Calculated properties

Calculations on orthorhombic TiW(011) surface (space group Pmmn) (terminated by TiW over TiW) with r²SCAN yield an outer atoms move out from slab middle (Ti) of -0.08 Å. Calculations on monoclinic ordered SrTe0.75Se0.25(121) surface (space group P2/c) (terminated by Sr4Te3Se over Sr4Te3Se) with r²SCAN+rVV10 yield an outer atoms move out from slab middle (Sr) of -0.09 Å, an outer atoms move out from slab middle (Se) of -0.10 Å and an outer atoms move out from slab middle (Te) of 0.10 Å. With r²SCAN, we obtain for orthorhombic ScTi4N5(011) surface (space group Immm) (terminated by half a layer of N over Ti, N, Ti, N and Sc) an outer atoms move out from slab middle (N) of 0.01 Å. Calculations on orthorhombic La3SbN2(011) surface (space group Pmmn) (terminated by Sb over 2 La) with r²SCAN yield an outer atoms move out from slab middle (Sb) of -0.34 Å. Calculations on γ-Y2Si2O7(010) surface (terminated by O over O and Y) with r²SCAN yield an outer atoms move out from slab middle (O) of -0.01 Å. Calculations on α-ZnP2O6(110) surface (space group C2/c) (terminated by O over ZnO) with r²SCAN yield an outer atoms move out from slab middle (O) of 0.09 Å. Calculations on the (110) surface of C15 CaNi2 (space group Fd-3m) (ending in half a plane of Ni over CaNi) with r²SCAN yield an outer atoms move out from slab middle (Ni) of -0.29 Å. With r²SCAN, we obtain for L12 Fe3Ga(110) surface (terminated by half a layer of Fe over FeGa) an outer atoms move out from slab middle (Fe) of -0.19 Å. With r²SCAN+rVV10, we obtain for rhombohedral TlPrTe2(10-14) surface (space group R-3m) (terminated by Te over TlPr) an outer atoms move out from slab middle (Te) of 0.01 Å. With r²SCAN, we obtain for monoclinic La5Sn2O12(11-2) surface (space group C2/m) (terminated by O over SnO4, O and 5 La) an outer atoms move out from slab middle (O) of 0.00 Å. Calculations on orthorhombic LaFeO3(001) surface (space group Pnma) (terminated by 2 O over O) with r²SCAN+U yield an outer atoms move out from slab middle (O) of -0.30 Å. Calculations on CsCl-type CaPd(111) surface (space group Pm-3m) (terminated by half a layer of Ca over Pd) with r²SCAN yield an outer atoms move out from slab middle (Ca) of 0.00 Å. Calculations on tetragonal ordered RhIn0.75Ga0.25(100) surface (space group P4/mmm) (terminated by half a layer of Rh over In3Ga) with r²SCAN yield an outer atoms move out from slab middle (Rh) of -0.32 Å. Calculations on the (11-1) surface of BaSiO3 (space group C2/c) (ending in O (out of SiO) over O, Si (out of SiO) and O) with r²SCAN yield an outer atoms move out from slab middle (O) of -0.17 Å. With r²SCAN, we obtain for the (130) face of pinchite (Hg5O4Cl2) (terminated by Cl over HgO2) an outer atoms move out from slab middle (Cl) of -0.21 Å. Calculations on orthorhombic AgNO2(100) surface (space group Imm2) (terminated by AgNO2 over AgNO2) with r²SCAN+rVV10 yield an outer atoms move out from slab middle (Ag) of -0.21 Å, an outer atoms move out from slab middle (N) of 0.08 Å and an outer atoms move out from slab middle (O) of 0.07 Å. With r²SCAN, we obtain for the (10-10) surface of TaCr2 (space group P63/mmc) (ending in Ta2Cr over 2 Cr) an outer atoms move out from slab middle (Ta) of -0.14 Å and an outer atoms move out from slab middle (Cr) of -0.01 Å. With r²SCAN+rVV10, we obtain for monoclinic Ba2CaIn2P4(100) surface (space group C2/m) (terminated by P over In) an outer atoms move out from slab middle (P) of -0.01 Å. Calculations on the (210) surface of Po (space group Pm-3m) (ending in Po over Po) with r²SCAN+rVV10 yield an outer atoms move out from slab middle (Po) of -0.15 Å. Calculations on the (010) surface of Ag2FeSnSe4 (space group Pmn21) (ending in 2 Se over 2 Ag) with r²SCAN+rVV10 yield an outer atoms move out from slab middle (Se) of 0.15 Å. Calculations on monoclinic AgInTeS(010) surface (space group Cc) (terminated by Ag over InTeS) with r²SCAN+rVV10 yield an outer atoms move out from slab middle (Ag) of -0.90 Å. With r²SCAN, we obtain for the (10-10) surface of Sr2Mg17 (space group P63/mmc) (ending in half a plane of Sr2Mg2 over 2 Mg) an outer atoms move out from slab middle (Sr) of -0.24 Å and an outer atoms move out from slab middle (Mg) of -0.13 Å. Calculations on the (001) surface of Ba3Zr2Se7 (space group I4/mmm) (ending in Se over Ba) with r²SCAN+rVV10 yield an outer atoms move out from slab middle (Se) of 0.02 Å. Calculations on the (10-14) surface of KYO2 (space group R-3m) (ending in O over KY) with r²SCAN yield an outer atoms move out from slab middle (O) of -0.14 Å.